First-principles data

α-cristobalite SiO2(101) with 4.9 single silanols per nm², reaction O-H* + SiH3(NMe2) → O-SiH3* + HNMe2 (first ligand exchange), 1.63 nm² cell by RPBE//r2SCAN+rVV10 (remark: r2SCAN+rVV10 missed its lab check on barriers) → barrier height ΔE‡ referenced to the adsorbed reactant state 0.54 eV, saddle-point energy relative to the reactant asymptote 0.39 eV, reverse activation energy relative to the adsorbed products 0.80 eV, overall ΔE‡ including the desorption step (greatest rise from any state to any that follows it) 0.54 eV
nonpolar o-phase (Pbcn) Hf0.5Zr0.5O2 (010) film with 6 layers of metal ions and vacuum on both sides, orientation given in the axes of a 4.9 × 5.7 × 5.2 Å cell, Hf planes alternating with Zr planes, 1 H2O per surface, in-plane cell area 26 Å² by HSE06 on r2SCAN+rVV10 geometries (remark: not checked against measurements; it may have no barrier to the lower form; sensitive to the arrangement of H; only metastable; the k-mesh can miss a band edge) → ionization energy (IE) on the side with the higher vacuum energy 8.31 eV, surface ionization potential on the side where the vacuum level lies lower 7.94 eV, depth of the conduction band minimum below the higher of the two surface vacuum levels 2.46 eV, electron affinity Eea of the termination with the lower vacuum energy 2.09 eV, calculated VBM–CBM gap (counting any surface states) 5.8 eV
sulfur–yttrium neutral-atom pair in isolation, lowest state found, φ defined by V(r) = (Z_1Z_2e²/4πε_0r)φ(r) by scalar-relativistic r2SCAN (remark: not checked against measurements) → φ(r = 1.1 Å) 0.00945, φ(r = 1.2 Å) 0.00671, φ(r = 1.3 Å) 0.00475, φ(r = 1.4 Å) 0.00326, φ(r = 1.5 Å) 0.00205, φ(r = 1.6 Å) 0.00108
amorphous In-Ga oxide (In:Ga = 1:1), H atom (of a hydroxyl; nearest O at 0.989 and 1.61 Å; its O has In at 2.11 Å (which has 5 O), In at 2.12 Å (6 O)) at interstitial H (charge -1; as a hydroxyl; nearest metals Ga at 2.6 Å, In at 2.6 Å, In at 2.6 Å, In at 2.7 Å and In at 3.2 Å) by HSE06 on r2SCAN geometries (remark: such values missed their lab check, which had only other elements; a learned potential made the glass; it may ionize in a larger cell; metals trap two of the electrons, and in HSE06 such forms are almost never as stable as charge +1) → C_Q (e²qQ/h) of ²H 0.213 MHz, ηQ 0.06
Rh (Fm-3m, No. 225), free-standing (110) slab, 0.4 nm thick,, 3-monolayer film, J ∥ [001], 300 K by DFT-r2SCAN (remark: not checked against measurements; magnetic here, unlike the bulk, perhaps spuriously; functionals differ widely on its moments) → Sharvin conductance per unit width with EF shifted by -0.2 eV 7.32 G₀/nm, Sharvin conductance per unit width with EF shifted by -0.1 eV 8.06 G₀/nm, Sharvin conductance per unit width with EF shifted by +0.1 eV 7.71 G₀/nm, Sharvin conductance per unit width with EF shifted by +0.2 eV 8.01 G₀/nm
bare anatase TiO2(101), ordered monolayer of the amine C4H11N (R-NH2 → RNH2*, R = butyl) by rev-vdW-DF2 (remark: this kind of calculation missed its lab check) → surface coverage that minimizes the energy per molecule (out of 2.58, 3.45 and 5.17) 2.58 molecules/nm²
sixth transition state in the aqueous cleavage of the Si-N bond of Si(NH2)2(OH)-NHSiH3 (a cluster model of silicon nitride) by two HF, 3 further explicit waters, etchant at 1 mol/L, its parts already together, associative path; at this point: Si-N breaks by B3LYP-D4/C-PCM → Si–N(leaving group) distance 2.567 angstrom, unsigned wavenumber of the imaginary mode 118 cm^-1
4H-CSi (P63mc, No. 186), substitutional rhodium impurity at the silicon site, polytype 4H, site Si_h, q = +1, carrier scattering excluded, direction-averaged by PBEsol (partly with r2SCAN force constants) + T-matrix and Boltzmann transport (remark: the same calculation in r2SCAN missed its lab check on dopants that give free carriers; the defect's scattering is probably a little low; from a small supercell, whose images affect the defect strongly) → defect concentration giving ΔκL/κL,0 = −10% at 300 K 1.1e+18 cm^-3, defect concentration giving ΔκL/κL,0 = −50% at 300 K 4.5e+19 cm^-3